Relaxed structures from a DFT study of these cases:
- triisobutylaluminium adsorbed on a full inhibitor layer of butanethiol (bound by BuSH → C4H9S* + ½ H2; 6.1 per nm²) on bare W(110)
- the reaction Al(iBu)3 → C12H26Al* + H* (by C-H scission; Al(iBu)3 = triisobutylaluminium) at a full inhibitor layer of butanethiol (bound by BuSH → C4H9S* + ½ H2; 6.1 per nm²) on bare W(110)
- the reaction [C4H9S]* + Al(iBu)3 → iBu* + [C4H9S]Al(iBu)2 (Al(iBu)3 = triisobutylaluminium) at a full inhibitor layer of butanethiol (bound by BuSH → C4H9S* + ½ H2; 6.1 per nm²) on bare W(110)
- the reaction Al(iBu)3 → Al(iBu)2* + iBu* (Al(iBu)3 = triisobutylaluminium) at a full inhibitor layer of butanethiol (bound by BuSH → C4H9S* + ½ H2; 6.1 per nm²) on bare W(110)
- triisobutylaluminium adsorbed on a full inhibitor layer of butanethiol (bound by BuSH → C4H9S* + ½ H2; 6.1 per nm²), less one molecule per cell, on bare W(110)
- the reaction Al(iBu)3 → C12H26Al* + H* (by C-H scission; Al(iBu)3 = triisobutylaluminium) at a full inhibitor layer of butanethiol (bound by BuSH → C4H9S* + ½ H2; 6.1 per nm²), less one molecule per cell, on bare W(110)
- the reaction [C4H9S]* + Al(iBu)3 → iBu* + [C4H9S]Al(iBu)2 (Al(iBu)3 = triisobutylaluminium) at a full inhibitor layer of butanethiol (bound by BuSH → C4H9S* + ½ H2; 6.1 per nm²), less one molecule per cell, on bare W(110)
- the reaction Al(iBu)3 → Al(iBu)2* + iBu* (Al(iBu)3 = triisobutylaluminium) at a full inhibitor layer of butanethiol (bound by BuSH → C4H9S* + ½ H2; 6.1 per nm²), less one molecule per cell, on bare W(110)

They can include metastable forms and reference structures, such as a clean host or a free molecule. Learned potentials proposed many of the starting structures, and made any amorphous part.

A slab (AlC48H108S9W84), relaxed in r2SCAN+rVV10 with the first 42 atoms held:
250
Lattice="12.9382 0 0 -5.9863 11.47 0 0 0 32.5" pbc="T T F"
W 3.862 0.273 6
W 11.586 0.819 6
W 6.373 1.365 6
W 1.159 1.912 6
W 8.883 2.458 6
W 3.669 3.004 6
W -1.545 3.55 6
W 6.179 4.096 6
W 0.965 4.643 6
W 8.69 5.189 6
W 3.476 5.735 6
W -1.738 6.281 6
W 5.986 6.827 6
W 0.772 7.374 6
W 8.497 7.92 6
W 3.283 8.466 6
W -1.931 9.012 6
W 5.793 9.558 6
W 0.579 10.104 6
W -4.635 10.651 6
W 3.09 11.197 6
W 0 0 8.235
W 7.724 0.546 8.235
W 2.51 1.092 8.235
W 10.235 1.639 8.235
W 5.021 2.185 8.235
W -0.193 2.731 8.235
W 7.531 3.277 8.235
W 2.317 3.823 8.235
W 10.042 4.37 8.235
W 4.828 4.916 8.235
W -0.386 5.462 8.235
W 7.338 6.008 8.235
W 2.124 6.554 8.235
W -3.09 7.101 8.235
W 4.635 7.647 8.235
W -0.579 8.193 8.235
W 7.145 8.739 8.235
W 1.931 9.285 8.235
W -3.283 9.832 8.235
W 4.441 10.378 8.235
W -0.772 10.924 8.235
W 3.858 0.275 10.449
W 8.878 2.466 10.449
W 3.684 2.997 10.444
W -4.624 10.65 10.447
W 11.589 0.819 10.483
W 6.383 1.353 10.453
W 1.164 1.912 10.494
W -1.544 3.557 10.499
W 6.17 4.102 10.458
W 0.972 4.638 10.492
W 8.692 5.186 10.458
W 3.472 5.739 10.504
W -1.75 6.287 10.454
W 5.989 6.83 10.477
W 0.752 7.361 10.484
W 8.489 7.92 10.456
W 3.277 8.448 10.473
W -1.925 9.011 10.453
W 5.793 9.562 10.495
W 0.577 10.097 10.465
W 3.103 11.205 10.49
W 7.712 0.549 12.618
W 2.519 1.099 12.621
W 5.018 2.168 12.639
W -0.205 2.708 12.612
W 7.523 3.266 12.628
W 10.037 4.368 12.629
W 4.851 4.9 12.625
W -3.099 7.096 12.624
W -0.593 8.204 12.636
W 7.158 8.744 12.616
W -3.278 9.823 12.633
W 4.391 10.29 12.629
W -0.79 10.925 12.642
W 2.348 3.784 12.736
W 7.337 5.996 12.66
W 2.118 6.604 12.677
W 1.887 9.288 12.664
W 10.198 1.637 12.768
W -0.427 5.478 12.779
W 4.636 7.613 12.797
W -5.962 11.433 12.758
S 11.246 0.232 14.435
S 9.058 3.059 14.519
S 0.671 4.101 14.452
S -1.562 6.878 14.519
S 6.596 7.361 14.548
S 0.793 10.612 14.479
S -4.14 11.105 14.52
S 4.252 3.437 14.559
S 3.336 6.804 14.754
H 3.7 0.616 15.715
H 6.953 1.223 15.708
H 6.272 4.011 15.735
H 2.48 8.892 15.709
H 9.105 5.094 15.819
H 8.515 8.13 15.798
H -1.409 8.896 15.834
C 7.297 0.209 15.936
H 8.391 0.198 15.937
C 2.638 0.535 15.966
H 2.212 1.543 15.974
C 9.55 4.11 15.998
C 5.219 4.155 15.993
H 10.638 4.21 15.957
H 4.996 5.224 15.997
C -1.022 7.887 16.007
H 0.071 7.925 15.971
C 3.218 8.152 16.026
C 7.441 8.163 16.008
H 4.201 8.633 16.019
H 7.123 9.209 16.002
C 11.668 0.845 16.139
H -0.185 0.964 16.113
H 11.211 1.834 16.185
C 1.066 4.684 16.181
H 2.155 4.755 16.189
H 0.658 5.695 16.214
H 0.934 2.808 17.231
H 7.971 3.373 17.245
H -2.648 7.23 17.24
H -3.122 10.264 17.201
H 5.685 10.437 17.192
C 0.722 11.136 17.221
H -0.373 11.169 17.164
H 4.152 11.283 17.249
H 5.166 2.449 17.303
H 9.441 2.436 17.345
C 4.814 3.487 17.292
C 9.063 3.463 17.281
H -0.548 3.745 17.262
C 0.544 3.828 17.312
H -1.23 6.214 17.341
H 7.422 6.418 17.261
C -1.553 7.261 17.281
H 5.959 7.376 17.346
C 7.053 7.451 17.29
H 0.986 10.077 17.33
C -3.602 11.25 17.256
C 5.236 11.432 17.283
H 3.719 3.431 17.35
H 1.85 7.276 17.446
C 2.912 7.54 17.384
H -4.676 11.051 17.362
H 3.457 6.591 17.48
H 6.913 1.493 18.344
C 7.189 0.438 18.446
H 3.953 0.728 18.386
H 6.423 4.341 18.447
H 8.284 0.422 18.476
C 2.88 0.532 18.488
H 2.405 1.519 18.522
C 5.335 4.237 18.515
C 9.479 4.236 18.529
H 10.569 4.352 18.532
H 4.943 5.261 18.496
H 9.076 5.254 18.479
C -1.103 7.999 18.538
H -4.274 8.238 18.487
C 7.572 8.159 18.538
H 4.36 8.667 18.493
H -1.439 9.042 18.488
H 7.204 9.191 18.54
H 2.771 9.394 18.487
C 11.624 0.604 18.611
H -0.226 0.736 18.626
H -0.007 8.043 18.556
C 3.291 8.432 18.56
H 11.207 1.618 18.651
C 0.957 4.435 18.655
H 2.05 4.517 18.686
H 0.583 5.463 18.71
C 0.646 11.351 19.747
C 4.959 3.568 19.83
C 9.033 3.563 19.822
H -2.705 7.32 19.842
C -1.612 7.344 19.815
C 7.157 7.465 19.829
H -2.893 10.271 19.782
C -3.377 11.252 19.786
C 5.196 11.294 19.841
H -0.446 11.391 19.762
H 0.863 2.628 19.86
H 5.377 2.559 19.896
H 9.446 2.553 19.904
H 3.873 3.478 19.93
H 7.945 3.473 19.869
H -0.627 3.568 19.866
C 0.464 3.646 19.861
H -1.263 6.31 19.891
H 7.528 6.437 19.863
H 6.067 7.421 19.916
C 2.992 7.777 19.903
H 0.939 10.308 19.894
H 5.64 10.295 19.865
H -4.448 11.084 19.931
H 4.11 11.17 19.868
H 3.482 6.801 19.978
H 1.918 7.614 20.035
H 7.004 0.452 20.605
H 2.981 0.332 20.655
H 5.329 4.135 20.687
H 9.357 4.129 20.699
H -1.272 7.88 20.703
H 7.542 7.988 20.709
H 3.341 8.39 20.736
H 11.478 0.338 20.758
H 0.768 4.122 20.795
H -0.969 10.112 21.738
H 2.647 10.164 21.887
H -3.336 9.341 22.038
H 6.973 2.218 22.181
H 9.03 0.316 22.412
H 4.925 9.294 22.598
H -0.303 8.837 22.716
H 7.206 3.86 22.773
C -0.702 9.862 22.775
C 2.602 10.84 22.751
C 6.718 2.907 22.995
H 5.635 3.068 22.961
H -2.75 7.96 22.966
C -3.077 9.002 23.043
H 5.375 10.923 23.103
Al 0.74 11.074 23.345
C 4.903 9.998 23.437
H 2.738 8.224 23.593
C -1.966 9.862 23.645
H -3.984 9.026 23.654
H -2.34 10.894 23.71
C 3.463 10.246 23.881
H 5.509 9.577 24.244
H 8.203 2.144 24.329
C 7.125 2.355 24.358
C 2.841 8.951 24.404
C 6.381 1.041 24.648
H 5.304 1.248 24.723
H 3.489 10.964 24.713
H 1.839 9.112 24.824
H -1.252 8.373 25.043
C -1.644 9.395 25.062
H 3.446 8.496 25.191
H 7.45 4.318 25.256
C 6.882 3.402 25.443
H 5.822 3.667 25.481
H -0.89 10.032 25.535
H 6.667 0.678 25.646
H -2.528 9.401 25.703
H 7.165 3.022 26.427

A slab (AlC48H108S9W84), relaxed in r2SCAN+rVV10 with the first 42 atoms held:
250
Lattice="12.9382 0 0 -5.9863 11.47 0 0 0 32.5" pbc="T T F"
W 3.862 0.273 6
W 11.586 0.819 6
W 6.373 1.365 6
W 1.159 1.912 6
W 8.883 2.458 6
W 3.669 3.004 6
W -1.545 3.55 6
W 6.179 4.096 6
W 0.965 4.643 6
W 8.69 5.189 6
W 3.476 5.735 6
W -1.738 6.281 6
W 5.986 6.827 6
W 0.772 7.374 6
W 8.497 7.92 6
W 3.283 8.466 6
W -1.931 9.012 6
W 5.793 9.558 6
W 0.579 10.104 6
W -4.635 10.651 6
W 3.09 11.197 6
W 0 0 8.235
W 7.724 0.546 8.235
W 2.51 1.092 8.235
W 10.235 1.639 8.235
W 5.021 2.185 8.235
W -0.193 2.731 8.235
W 7.531 3.277 8.235
W 2.317 3.823 8.235
W 10.042 4.37 8.235
W 4.828 4.916 8.235
W -0.386 5.462 8.235
W 7.338 6.008 8.235
W 2.124 6.554 8.235
W -3.09 7.101 8.235
W 4.635 7.647 8.235
W -0.579 8.193 8.235
W 7.145 8.739 8.235
W 1.931 9.285 8.235
W -3.283 9.832 8.235
W 4.441 10.378 8.235
W -0.772 10.924 8.235
W 3.858 0.275 10.449
W 8.878 2.465 10.45
W 3.684 2.998 10.444
W -4.624 10.652 10.445
W 11.589 0.819 10.484
W 6.383 1.353 10.453
W 1.164 1.913 10.494
W -1.545 3.557 10.5
W 6.17 4.102 10.458
W 0.972 4.639 10.492
W 8.692 5.185 10.457
W 3.472 5.74 10.505
W -1.75 6.288 10.453
W 5.988 6.829 10.476
W 0.752 7.361 10.485
W 8.489 7.92 10.454
W 3.276 8.45 10.473
W -1.925 9.011 10.452
W 5.792 9.562 10.496
W 0.578 10.098 10.466
W 3.104 11.205 10.491
W 7.713 0.55 12.621
W 2.519 1.103 12.618
W 5.019 2.168 12.64
W -0.205 2.711 12.613
W 7.522 3.266 12.629
W 10.036 4.368 12.627
W 4.849 4.897 12.627
W -3.099 7.097 12.624
W -0.593 8.202 12.635
W 7.159 8.745 12.61
W -3.278 9.822 12.631
W 4.393 10.293 12.632
W -0.789 10.925 12.642
W 2.346 3.786 12.741
W 7.339 5.993 12.655
W 2.117 6.604 12.679
W 1.888 9.289 12.665
W 10.197 1.636 12.772
W -0.428 5.478 12.78
W 4.636 7.612 12.799
W -5.963 11.434 12.76
S 11.255 0.245 14.445
S 9.057 3.059 14.521
S 0.671 4.11 14.46
S -1.568 6.876 14.52
S 6.577 7.353 14.528
S 0.795 10.633 14.483
S -4.13 11.115 14.509
S 4.245 3.43 14.563
S 3.335 6.81 14.758
H 3.713 0.563 15.741
H 6.894 1.225 15.747
H 2.464 8.892 15.713
H 6.259 3.971 15.765
H 9.122 5.1 15.81
H 8.473 8.176 15.77
H -1.398 8.909 15.81
H 10.649 4.207 15.95
C 7.262 0.218 15.963
H 8.356 0.235 15.971
C 2.646 0.503 15.979
H 2.242 1.519 16.003
C 5.205 4.141 16.006
C 9.56 4.114 15.994
H 5.006 5.215 15.999
C -1.023 7.899 15.996
H 0.071 7.925 15.964
C 3.218 8.165 16.022
C 7.398 8.184 15.978
H 4.193 8.662 15.996
H 7.054 9.222 15.967
C 11.681 0.88 16.144
H -0.172 0.989 16.119
H 11.232 1.874 16.173
C 1.053 4.715 16.183
H 2.137 4.842 16.179
H 0.594 5.704 16.219
H -3.197 10.182 17.146
H 1.041 2.843 17.249
H 7.409 6.441 17.233
H -2.66 7.286 17.238
H 5.674 10.486 17.22
H -0.4 11.116 17.175
C 0.695 11.105 17.236
C -3.635 11.185 17.238
C 11.223 0.017 17.299
H 5.082 2.444 17.329
H 7.98 3.399 17.255
C 4.767 3.495 17.306
C 9.073 3.483 17.284
H -0.495 3.691 17.287
C 0.59 3.839 17.324
C -1.564 7.299 17.279
H 5.935 7.382 17.327
C 7.027 7.47 17.261
H 0.98 10.048 17.315
H -4.717 11.027 17.324
H 4.151 11.35 17.265
H 9.444 2.454 17.36
H 3.67 3.479 17.357
H -1.258 6.248 17.356
C 2.941 7.562 17.391
H 3.507 6.627 17.493
H 1.885 7.277 17.467
H 3.945 0.511 18.45
H 6.817 1.42 18.439
H -4.296 8.277 18.431
H -1.414 9.103 18.444
C 2.859 0.381 18.512
C 7.143 0.374 18.489
H 8.239 0.41 18.498
C 5.307 4.235 18.528
H 6.399 4.282 18.478
C 9.499 4.268 18.522
H 10.591 4.362 18.53
H 4.965 5.275 18.494
H 9.115 5.293 18.453
C -1.1 8.056 18.52
H -0.003 8.078 18.535
C 7.552 8.194 18.493
C 3.311 8.482 18.549
H 4.377 8.728 18.478
H 7.18 9.225 18.484
H 2.78 9.435 18.453
C 11.629 0.664 18.624
H -0.22 0.787 18.642
H 2.445 1.395 18.58
H 11.218 1.68 18.661
C 0.981 4.481 18.657
H 2.064 4.657 18.66
H 0.523 5.474 18.723
H -3.091 10.039 19.705
H 1.053 2.66 19.837
C 4.87 3.597 19.841
C 9.032 3.624 19.821
H -2.71 7.427 19.839
C -1.617 7.447 19.817
C 7.151 7.521 19.795
H 0.985 10.158 19.843
C -3.49 11.055 19.759
H -0.435 11.201 19.829
C 0.658 11.2 19.777
H 5.231 2.567 19.925
H 9.423 2.606 19.92
H -0.491 3.503 19.926
H 3.78 3.571 19.92
H 7.941 3.555 19.859
C 0.591 3.651 19.873
H -1.272 6.416 19.934
H 7.532 6.497 19.852
H 6.062 7.467 19.884
C 3.016 7.856 19.906
H 5.623 10.351 19.869
H -4.576 10.973 19.87
H 4.105 11.248 19.88
C 5.193 11.357 19.855
H 3.55 6.908 20.023
H 1.948 7.642 20.018
H 2.885 0.051 20.664
H 7.021 0.254 20.657
H 5.254 4.17 20.694
H 9.358 4.194 20.695
H -1.277 8.014 20.687
H 7.528 8.065 20.664
H 3.313 8.511 20.728
H 11.487 0.392 20.774
H 0.908 4.131 20.801
H 3.253 2.011 21.656
H 7.185 2.328 21.823
H 0.824 1.562 21.999
H 5.849 6.455 22.107
H 6.951 5.084 22.269
H 9.627 2.094 22.421
H 3.769 0.731 22.721
C 3.506 1.799 22.706
C 6.573 5.979 22.774
H 6.794 1.038 22.922
C 6.888 2.133 22.864
H 7.412 6.668 22.897
H 1.245 0.183 23.016
C 1.046 1.259 23.024
Al 5.087 2.886 23.145
H 3.987 5.159 23.271
C 9.34 1.888 23.455
H 9.246 0.803 23.563
H 0.151 1.431 23.63
C 2.256 2.017 23.571
H 2.01 3.088 23.565
H 8.165 3.654 23.694
C 8.019 2.572 23.804
C 4.746 4.671 23.905
H 10.153 2.221 24.106
C 5.913 5.645 24.107
H 4.716 7.446 24.193
H 6.664 5.165 24.748
C 5.464 6.93 24.802
H 4.226 4.515 24.862
C 2.523 1.607 25.017
H 6.299 7.617 24.962
H 2.782 0.544 25.066
C 7.647 2.296 25.259
H 7.47 1.226 25.409
H 3.355 2.171 25.451
H 6.735 2.829 25.55
H 1.649 1.767 25.652
H 5.01 6.715 25.772
H 8.438 2.602 25.947

A slab (AlC44H99S8W84), relaxed in r2SCAN+rVV10 with the first 42 atoms held:
236
Lattice="12.9382 0 0 -5.9863 11.47 0 0 0 32.5" pbc="T T F"
W 3.862 0.273 6
W 11.586 0.819 6
W 6.373 1.365 6
W 1.159 1.912 6
W 8.883 2.458 6
W 3.669 3.004 6
W -1.545 3.55 6
W 6.179 4.096 6
W 0.965 4.643 6
W 8.69 5.189 6
W 3.476 5.735 6
W -1.738 6.281 6
W 5.986 6.827 6
W 0.772 7.374 6
W 8.497 7.92 6
W 3.283 8.466 6
W -1.931 9.012 6
W 5.793 9.558 6
W 0.579 10.104 6
W -4.635 10.651 6
W 3.09 11.197 6
W 0 0 8.235
W 7.724 0.546 8.235
W 2.51 1.092 8.235
W 10.235 1.639 8.235
W 5.021 2.185 8.235
W -0.193 2.731 8.235
W 7.531 3.277 8.235
W 2.317 3.823 8.235
W 10.042 4.37 8.235
W 4.828 4.916 8.235
W -0.386 5.462 8.235
W 7.338 6.008 8.235
W 2.124 6.554 8.235
W -3.09 7.101 8.235
W 4.635 7.647 8.235
W -0.579 8.193 8.235
W 7.145 8.739 8.235
W 1.931 9.285 8.235
W -3.283 9.832 8.235
W 4.441 10.378 8.235
W -0.772 10.924 8.235
W 3.857 0.275 10.454
W 11.582 0.815 10.484
W 6.376 1.357 10.46
W 1.167 1.912 10.49
W 8.882 2.465 10.463
W 3.683 3.003 10.456
W -1.548 3.559 10.49
W 6.17 4.103 10.459
W 0.957 4.629 10.479
W 8.693 5.185 10.455
W 3.465 5.727 10.498
W -1.746 6.292 10.457
W 5.982 6.825 10.466
W 0.771 7.36 10.497
W 8.487 7.919 10.459
W 3.279 8.459 10.453
W -1.922 9.007 10.458
W 5.8 9.566 10.486
W 0.579 10.1 10.465
W -4.628 10.653 10.463
W 3.093 11.206 10.486
W 7.712 0.553 12.617
W 2.514 1.081 12.62
W 5.018 2.171 12.643
W -0.226 2.676 12.607
W 7.512 3.27 12.642
W 10.031 4.367 12.622
W 4.827 4.929 12.649
W 7.337 5.996 12.65
W 2.164 6.62 12.616
W -3.101 7.091 12.642
W -0.567 8.198 12.647
W 7.157 8.731 12.617
W -3.279 9.81 12.64
W 4.412 10.329 12.623
W -0.784 10.917 12.648
W 4.632 7.626 12.69
W 1.914 9.272 12.689
W 10.208 1.629 12.769
W 2.341 3.801 12.77
W -0.415 5.472 12.769
W 6.956 11.441 12.773
S 0.586 4.013 14.407
S 11.172 0.142 14.501
S 9.044 3.136 14.542
S 4.109 3.468 14.522
S -1.537 6.89 14.518
S 6.377 7.272 14.493
S 0.787 10.647 14.489
S -4.128 11.101 14.534
H 3.771 0.496 15.727
H 6.658 1.261 15.683
H 8.852 5.226 15.736
H 8.276 8.11 15.711
H 5.767 4.674 15.81
H -1.334 8.918 15.814
H 3.13 9.881 15.833
C 7.157 0.32 15.932
H 8.235 0.492 15.93
C 7.207 8.14 15.943
H 4.61 8.989 15.853
H 6.88 9.182 15.924
C 2.703 0.494 15.966
H 2.35 1.528 15.967
C 9.364 4.291 15.985
C 4.721 4.432 16.016
H 10.439 4.484 16.006
H 4.141 5.36 16.022
C -1.005 7.894 16.014
H 0.088 7.87 16.016
C 0.65 4.108 16.251
C 4.856 11.078 16.271
C 4.076 9.788 16.376
H 1.713 4.118 16.506
H 0.217 5.078 16.506
H 0.348 2.006 16.579
H -1.127 2.939 16.561
H 10.319 0.457 16.722
H 5.848 11.009 16.728
C -0.087 2.957 16.906
H 5.149 2.699 17.198
H 7.771 3.554 17.22
H 7.246 6.416 17.214
H -2.71 7.331 17.184
C 6.858 7.442 17.241
H -3.177 10.228 17.223
H -0.413 11.069 17.182
C 0.677 11.183 17.228
H 9.253 2.629 17.342
C 4.551 3.615 17.28
C 8.863 3.653 17.267
C -1.617 7.318 17.274
H 5.769 7.35 17.329
H 1.081 10.17 17.342
H -4.692 11.097 17.34
C -3.606 11.238 17.257
H 3.51 3.282 17.375
H -1.341 6.261 17.374
H 3.575 7.262 17.381
H 2.065 8.155 17.388
C 3.806 9.375 17.819
C 3.033 8.064 17.889
H 6.669 1.569 18.319
H 3.244 10.162 18.334
C 7.043 0.548 18.446
H 3.953 0.718 18.379
C -0.039 3.064 18.426
H 5.971 4.751 18.436
H 8.915 5.468 18.425
H 8.49 8.249 18.397
H 4.754 9.278 18.364
C 2.883 0.515 18.487
H 8.135 0.639 18.498
H 2.399 1.496 18.522
C 4.943 4.386 18.538
C 9.268 4.435 18.512
H 10.361 4.499 18.548
C -1.193 8.063 18.537
C 7.399 8.165 18.47
H -1.486 9.115 18.453
H 7.025 9.197 18.476
H 4.314 5.28 18.621
H -0.099 8.061 18.61
H -0.474 4.021 18.738
H -0.32 0.954 18.834
H 11.122 1.888 18.806
H 1.006 3.098 18.757
H 2.857 7.756 18.921
C -0.765 1.915 19.109
H 1.426 6.043 19.509
H -2.884 7.422 19.743
H -0.567 11.36 19.731
C 0.523 11.425 19.741
H 5.498 2.695 19.788
C 4.816 3.548 19.805
H 7.656 3.772 19.806
C 8.748 3.812 19.8
H 7.395 6.449 19.802
C -1.792 7.447 19.795
C 7.01 7.471 19.769
H -2.865 10.27 19.804
C -3.371 11.239 19.787
H 9.113 2.788 19.917
H 3.805 3.147 19.914
H -1.446 6.418 19.925
H 5.921 7.411 19.864
H 0.9 10.408 19.884
H -4.44 11.049 19.912
H -0.732 2 20.197
H 4.322 11.453 20.208
H 2.273 4.682 20.257
C 1.659 5.562 20.462
H 6.797 0.551 20.61
H 7.395 8.003 20.641
H 2.957 0.337 20.655
H 5.041 4.138 20.697
H 9.066 4.382 20.676
H -1.513 8.005 20.689
H 1.304 8.269 20.698
H 0.715 5.218 20.897
H 6.606 10.668 20.94
H 2.867 10.764 20.911
H 3.314 6.823 20.978
H 4.695 9.12 21.069
C 3.887 11.093 21.144
C 2.355 6.524 21.425
C 1.507 7.782 21.664
H 9.8 0.474 21.831
H -0.592 9.772 21.812
C 4.717 9.971 21.763
C 6.168 10.423 21.911
H 0.514 7.464 22.017
H 6.784 9.652 22.38
H -2.194 9.937 22.539
H 6.224 11.319 22.539
H 3.242 4.9 22.581
H -1.065 11.296 22.561
C 2.661 5.811 22.74
C -1.141 10.207 22.651
Al 2.178 9.13 22.939
C 4.102 9.523 23.099
H 1.73 5.528 23.243
H 3.231 6.45 23.423
H 4.668 8.669 23.494
H 4.239 10.329 23.834
H -0.696 8.656 24.047
C -0.58 9.748 23.992
H 1.047 11.172 23.963
C 0.914 10.087 24.103
H 1.259 9.912 25.134
H -2.452 10.09 25.056
C -1.394 10.355 25.133
H -1.319 11.447 25.111
H -1.028 10.018 26.105

A slab (AlC44H99S8W84), relaxed in r2SCAN+rVV10 with the first 42 atoms held:
236
Lattice="12.9382 0 0 -5.9863 11.47 0 0 0 32.5" pbc="T T F"
W 3.862 0.273 6
W 11.586 0.819 6
W 6.373 1.365 6
W 1.159 1.912 6
W 8.883 2.458 6
W 3.669 3.004 6
W -1.545 3.55 6
W 6.179 4.096 6
W 0.965 4.643 6
W 8.69 5.189 6
W 3.476 5.735 6
W -1.738 6.281 6
W 5.986 6.827 6
W 0.772 7.374 6
W 8.497 7.92 6
W 3.283 8.466 6
W -1.931 9.012 6
W 5.793 9.558 6
W 0.579 10.104 6
W -4.635 10.651 6
W 3.09 11.197 6
W 0 0 8.235
W 7.724 0.546 8.235
W 2.51 1.092 8.235
W 10.235 1.639 8.235
W 5.021 2.185 8.235
W -0.193 2.731 8.235
W 7.531 3.277 8.235
W 2.317 3.823 8.235
W 10.042 4.37 8.235
W 4.828 4.916 8.235
W -0.386 5.462 8.235
W 7.338 6.008 8.235
W 2.124 6.554 8.235
W -3.09 7.101 8.235
W 4.635 7.647 8.235
W -0.579 8.193 8.235
W 7.145 8.739 8.235
W 1.931 9.285 8.235
W -3.283 9.832 8.235
W 4.441 10.378 8.235
W -0.772 10.924 8.235
W 3.858 0.275 10.455
W 11.583 0.816 10.485
W 6.377 1.357 10.46
W 1.167 1.912 10.491
W 8.882 2.465 10.464
W 3.683 3.003 10.457
W -1.547 3.559 10.489
W 6.171 4.102 10.46
W 0.957 4.629 10.48
W 8.692 5.186 10.455
W 3.465 5.727 10.498
W -1.746 6.293 10.456
W 5.982 6.826 10.466
W 0.771 7.36 10.497
W 8.486 7.919 10.458
W 3.279 8.459 10.454
W -1.922 9.007 10.459
W 5.799 9.567 10.486
W 0.58 10.1 10.466
W -4.628 10.653 10.464
W 3.093 11.206 10.485
W 7.714 0.554 12.616
W 2.515 1.082 12.619
W 5.019 2.171 12.643
W -0.224 2.678 12.608
W 7.514 3.269 12.644
W 10.032 4.368 12.623
W 4.827 4.929 12.649
W 7.335 5.996 12.65
W 2.164 6.62 12.616
W -3.101 7.091 12.642
W -0.567 8.198 12.648
W 7.157 8.732 12.617
W -3.28 9.81 12.64
W 4.414 10.331 12.625
W 4.632 7.626 12.691
W 1.914 9.273 12.69
W -0.783 10.916 12.65
W 10.209 1.628 12.767
W 2.342 3.799 12.772
W -0.417 5.472 12.77
W 6.954 11.442 12.775
S 0.589 4.021 14.41
S 11.169 0.145 14.507
S 9.051 3.149 14.548
S 4.116 3.467 14.522
S -1.542 6.892 14.521
S 6.381 7.278 14.493
S 0.793 10.658 14.491
S -4.127 11.106 14.534
H 3.77 0.494 15.732
H 6.67 1.274 15.685
H 8.857 5.242 15.739
H 8.274 8.126 15.715
H 5.788 4.656 15.807
H -1.342 8.936 15.793
H 4.605 8.987 15.827
H 3.123 9.875 15.823
C 7.166 0.33 15.934
H 8.244 0.499 15.932
C 7.205 8.144 15.947
H 6.869 9.183 15.934
C 2.701 0.502 15.965
H 2.356 1.539 15.957
C 9.367 4.307 15.989
C 4.739 4.425 16.014
H 10.442 4.499 16.009
H 4.169 5.359 16.018
C -1.013 7.914 16.005
H 0.08 7.891 16.01
C 0.652 4.129 16.256
C 4.847 11.068 16.276
C 4.069 9.775 16.364
H 1.714 4.149 16.51
H 0.21 5.097 16.504
H 0.36 2.026 16.592
H -1.119 2.953 16.579
H 10.307 0.443 16.732
H 5.837 10.997 16.738
C -0.076 2.977 16.918
H 5.153 2.692 17.202
H 7.773 3.58 17.229
H 7.267 6.416 17.211
H -2.719 7.363 17.182
C 6.863 7.436 17.241
H -3.209 10.241 17.229
H -0.407 11.099 17.193
C 0.685 11.198 17.232
H 9.246 2.64 17.337
C 4.558 3.611 17.279
C 8.867 3.668 17.27
H 3.564 7.239 17.277
H 5.776 7.326 17.325
C -1.625 7.357 17.275
H 1.075 10.18 17.343
H -4.71 11.136 17.34
C -3.621 11.257 17.258
H 3.516 3.283 17.365
H -1.342 6.304 17.396
H 2.05 8.123 17.362
C 3.032 8.016 17.833
C 3.799 9.331 17.798
H 6.725 1.587 18.32
H 4.746 9.226 18.341
H 3.234 10.105 18.329
C 7.071 0.556 18.449
H 3.954 0.716 18.373
C -0.018 3.09 18.437
H 5.972 4.745 18.446
H 8.946 5.474 18.444
H 8.478 8.27 18.399
H -1.499 9.183 18.407
C 2.88 0.533 18.483
H 8.165 0.618 18.5
H 2.415 1.523 18.511
C 4.943 4.38 18.54
C 9.286 4.435 18.52
C -1.208 8.133 18.52
C 7.391 8.161 18.475
H 6.994 9.184 18.491
H 10.379 4.485 18.553
H 4.313 5.274 18.621
H -0.114 8.133 18.596
H -0.453 4.046 18.748
H 11.147 1.914 18.835
H 1.028 3.126 18.761
H -0.296 0.98 18.851
H 2.884 7.663 18.855
C -0.738 1.942 19.129
H 1.47 5.962 19.462
H -2.9 7.522 19.739
H -0.554 11.432 19.748
C 0.539 11.454 19.749
H 5.485 2.681 19.785
C 4.808 3.538 19.804
H 7.669 3.784 19.815
C 8.762 3.805 19.803
H 7.424 6.428 19.784
C 7.021 7.444 19.767
C -1.809 7.556 19.795
H -2.902 10.293 19.813
C -3.385 11.274 19.79
H 9.109 2.773 19.904
H 3.794 3.143 19.907
H 5.935 7.364 19.868
H 0.877 10.423 19.891
H -4.457 11.112 19.921
H -1.455 6.536 19.965
H 4.567 11.364 20.099
H -0.695 2.028 20.216
H 2.248 4.636 20.338
C 1.641 5.536 20.455
H 1.314 8.247 20.501
H 6.843 0.569 20.616
H 7.402 7.97 20.644
H 2.96 0.372 20.65
H 5.033 4.122 20.7
H 9.094 4.357 20.686
H -1.538 8.15 20.671
H 3.012 10.855 20.738
H 0.668 5.233 20.855
H 3.288 6.8 20.989
C 4.045 11.094 21.02
H 4.69 9.06 21.067
H 6.724 10.46 21.053
C 2.299 6.544 21.396
C 1.459 7.824 21.507
H 10.001 0.509 21.665
C 4.727 9.931 21.737
H 0.444 7.541 21.819
H -0.808 10.11 21.947
C 6.194 10.265 21.99
H 6.704 9.45 22.507
H 4.782 0.98 22.619
H 6.276 11.16 22.615
H 3.09 4.984 22.698
Al 2.066 9.286 22.681
C 2.511 5.908 22.768
H 7.073 0.088 22.964
C 3.981 9.575 23.037
C -0.726 10.365 23.013
H -2.614 11.461 23.03
C 4.431 0.157 23.247
H 1.546 5.661 23.222
H 3.041 6.581 23.448
C 0.754 10.585 23.357
H 4.461 8.707 23.504
H -2.342 9.001 23.539
H -0.733 8.283 23.664
H 4.106 10.404 23.748
C -1.304 9.202 23.815
H 4.515 0.474 24.291
H 0.856 10.695 24.448
H -1.282 9.434 24.884
